Simulation summary

AuCu2Sn (space group Cmcm) by GGA-PBEsol => lattice constant a 5.852 Å, lattice constant b 9.571 Å, lattice constant c 4.409 Å, density 11.91 g/cm³, mean distance to the nearest neighbour 2.683 Å, shortest distance between two atoms 2.649 Å
trigonal TaSiC$_{2}$ (space group #156), Ta-site In (site 1 of 4), 1 in every 12 substituted by GGA-PBEsol => lattice constant a 3.205 Å, lattice constant c 21.94 Å, mean distance from the doped site to its 4 nearest neighbours 2.213 Å, change in volume per atom 0.536 %